DFT results

Compound & Symmetry & Method & Remark & Calculated band gap [eV] & experimental value \\
\hline
B3 Ge1 & Imma & HSE06 hybrid DFT & - & 2.35 & - \\
Mn2 Na1 O8 Rb3 & P$\bar{3}$m1 & HSE06 hybrid DFT & - & 1.84 & - \\
Cl6 Cr1 Sr1 Tl1 & P$\bar{3}$1c & HSE06 hybrid DFT & - & 3.08 & - \\
Ir1 Pd2 Sc4 Sn1 & R$\bar{3}$m & r2SCAN meta-GGA & - & 0.00 & - \\
Co1 Ga2 Ni5 & Pbam & r2SCAN meta-GGA & - & 0.00 & - \\
F4 La1 Li1 & I4$_{1}$/a & HSE06 hybrid DFT & - & 9.93 & - \\
Ba3NiOs2O9 & P-3m1 & HSE06 hybrid DFT & - & 2.39 & - \\
F5 Rb2 Ti1 & Immm & HSE06 hybrid DFT & - & 3.31 & - \\
La3 O12 Rh4 Sr1 & Pm & HSE06 hybrid DFT & - & 0.00 & - \\
C8H7ClN2 & C2/c & HSE06 hybrid DFT & - & 4.30 & - \\
ScCo2 & Fd-3m & r2SCAN meta-GGA & - & 0.00 & band gap = 0 eV (MgCu2 type, a metal, no gap) \\
Ca5Ru2N6 & C2/c & HSE06 hybrid DFT & - & 0.34 & - \\
Ag4 Ge1 Te4 & Cmcm & HSE06 hybrid DFT & - & 0.00 & - \\
C$_{12}$H$_{34}$N$_{2}$Nd$_{2}$O$_{26}$P$_{4}$ & P$\bar{1}$ & r2SCAN+rVV10 & 4f levels left out & 4.25 & - \\
Rb4Cl3F & Cmmm & HSE06 hybrid DFT & - & 6.11 & - \\
Ag1 N1 Sc3 & P4/mbm & r2SCAN meta-GGA & - & 0.00 & - \\
F1 O4 Sb3 & Cc & HSE06 hybrid DFT & - & 3.55 & - \\
Br5 Ca1 Na1 Rb2 & Cmc2$_{1}$ & HSE06 hybrid DFT & - & 5.36 & - \\
Ca2 Fe1 Rh2 & Immm & r2SCAN meta-GGA & - & 0.00 & - \\
Ca2InBiSb & P21/m & r2SCAN+rVV10 & - & 0.00 & - \\
Na1 O8 Pm1 S2 & P2$_{1}$/m & HSE06 hybrid DFT & 4f levels left out & 7.17 & - \\
In1 Mg1 Pd6 & I4mm & r2SCAN meta-GGA & - & 0.00 & - \\
HfFe2Pd9 & P4/mmm & HSE06 hybrid DFT & - & 0.00 & - \\
Cl1 Fr2 H1 O1 & P2$_{1}$/m & HSE06 hybrid DFT & - & 4.50 & - \\
NaUICl4 & C2/m & r2SCAN+U & - & 1.70 & - \\
Au1 Bi1 Cu4 & F$\bar{4}$3m & HSE06 hybrid DFT & - & 0.00 & - \\
Mn1 Rb2 S1 Se2 & P$\bar{1}$ & HSE06 hybrid DFT & - & 0.96 & - \\
O12 Sr4 Ti3 Zr1 & P4/mmm & HSE06 hybrid DFT & - & 3.31 & - \\
Br1 S1 Sb1 & Pnma & HSE06 hybrid DFT & - & 2.39 & optical gap = 2.22 eV (optical absorption) \\
Fe3O4 & Cmcm & HSE06 hybrid DFT & - & 1.59 & - \\
Ba2 Eu1 I6 & P$\bar{6}$2m & HSE06 hybrid DFT & - & 2.79 & - \\
Cu1 Hf1 Li1 Se3 & P2$_{1}$/m & HSE06 hybrid DFT & - & 1.01 & - \\